| formula | system | functional | remark | result |
|---|---|---|---|---|
| amorphous SiO2 with 4.1 OH per nm² | reaction O-[C3H9Si]* + Y(MeCp)3 → O-Y(MeCp)2* + [C3H9Si]MeCp (Y(MeCp)3 = tris(methylcyclopentadienyl)yttrium) at a full inhibitor layer of (dimethylamino)trimethylsilane (bound by SiMe3(NMe2) + H* → SiC3H9* + C2H7N; 2.8 per nm²), less one molecule per cell,, 1.45 nm² cell | rev-vdW-DF2//r2SCAN+rVV10 | not checked against measurements; one patch of a glass that a learned potential made; the slab has a lower form | reaction energy to the adsorbed products, relative to the separated reactants 0.52 eV; reaction energy from the separated reactants to the separated products 0.22 eV |
| HfO2 (amorphous, 6.7 surface F per nm²) | reaction HfCl4 → HfCl4* (between the inhibitors) at a full inhibitor layer of aniline (bound by aniline → aniline*; 3.3 per nm²), less one molecule per cell,, A = 1.19 nm² per cell | HSE06-D3(BJ)//r2SCAN+rVV10 | not checked against measurements; one patch of a glass that a learned potential made; the slab has a lower form | reaction energy to the adsorbed products, relative to the separated reactants -2.23 eV |